| compound | symmetry | theory | calculated band gap [eV] |
|---|---|---|---|
| MnZn3Te4 | P-42m | vdW-DF2 | 0.90 |